{"compound": "bilayer of GaSe-type Ga2SSe (Se-Ga-Ga-S from the bottom) on H-MoTe2 with its upper layer shifted 5/12 of the cell's long diagonal from AbA AbbA stacking", "system": "sites lettered from the bottom, anions in capitals, strained to a common lattice, AbA BccB is at 1/3", "method": "r²SCAN+rVV10", "remark": "not checked against measurements", "energy relative to AbA BccB stacking [meV per unit cell]": 9.04, "interlayer distance between facing atomic planes [angstrom]": 3.514, "dipole potential step (upper vacuum relative to lower vacuum) [mV]": -183.5}
{"compound": "a parallel bilayer of GaSe-type AlS on H-MoTe2 with its upper layer shifted 5/6 of the cell's long diagonal from AbA AbbA stacking", "system": "sites lettered from the bottom, anions in capitals, strained to a common lattice, AbA BccB is at 1/3", "method": "r²SCAN+rVV10", "remark": "not checked against measurements", "energy relative to AbA BccB stacking [meV per unit cell]": 42.05, "interlayer distance between facing atomic planes [angstrom]": 3.802, "dipole potential step (upper vacuum relative to lower vacuum) [mV]": 52.2}